1. La4Ni2Zn2BC in I4/mmm: PET-OMat-S (machine-learned potential) (remark: doubtful: the cell and its end members may not have kept one structure) ΔH_mix relative to La2NiZnC (P4/mmm) and La2NiZnB (P4/mmm) -10.60 meV/atom